MnFe (Pm-3m)
functional: DFT-PBEsol
electronic density of states near the Fermi level (within about 0.2 eV): 1.137 states/eV per atom
mean carrier speed at the Fermi energy: 3.124 10⁵ m/s
electron spin polarization in an energy window around E_F: 50.54 %
maximum local spin moment: 1.622 Bohr magnetons

CuMg3O4 (R-3m), same cell size and shape as CdMg3O4
functional: PBEsol+U
calculated VBM–CBM gap: 0.0 eV

CF-type CaAl2O4
functional: DFT-PBEsol
CBM effective mass: 0.84 m_0

Cd6MnTe7 (R3m)
functional: MACE-MPA-0 (machine-learned potential)
volume per atom: 36 Å^3/atom

VSn (P2_13)
functional: PET-OMat-S (machine-learned potential)
heat of formation: 0.1 eV per atom

Mg5MnPt6 (Immm)
functional: DFT-HSE06
remark: not the ground state
calculated VBM–CBM gap: 0.0 eV

Nb3Ru (Cmcm), (001) in-plane biaxial strain of +1%
functional: DFT-PBEsol
electronic density of states near the Fermi level (within about 0.2 eV): 0.604 states/eV per atom
E(ε) − E(0): 2.880 meV per atom
mean in-plane stress σ_∥ (positive = tensile): 3.098 GPa

LaFe12 (I4/mmm)
functional: SOGGA
remark: doubtful: it includes the strain energy of another functional's geometry
heat of formation: 0.1 eV per atom

Fe6GaGe (P-6m2)
functional: DFT-PBEsol
remark: without LO-TO splitting
highest phonon wavenumber at q = 0 (without LO–TO splitting): 300 1/cm

Pd3Ag2Sn (Cmmm)
functional: DFT-PBEsol
remark: without LO-TO splitting
highest phonon wavenumber at q = 0 (without LO–TO splitting): 196 1/cm

Nb2AuC (P6_3/mmc)
functional: MS-B86bl
calculated VBM–CBM gap: 0.0 eV

Zr7AlN2 (Fm-3m)
functional: DFT-PBEsol
Poisson's ratio from the Hill-averaged bulk and shear moduli: 0.307
isotropic aggregate V_P: 6.066 km/s
polycrystalline transverse sound velocity: 3.202 km/s
Debye temperature from elastic wave velocities: 407.1 K

Mn5Pt4Au (P4/mmm), spins ferromagnetic
functional: DFT-r2SCAN
total magnetic moment per atom: 2.2 μB/atom

TaNb2Co8Al (R3m), +1% uniaxial strain along [0001]
functional: DFT-PBEsol
remark: doubtful
electron spin polarization in an energy window around E_F: -3.62 %

SnCl3Br (Pmn2_1), at 0.5 GPa
functional: DFT (LDA)
reciprocal of the direction-averaged inverse hole effective mass: 1.987 m_0

Al2CO (R-3m)
functional: DFT-PBEsol
reciprocal of the direction-averaged inverse hole effective mass: 0.619 m_0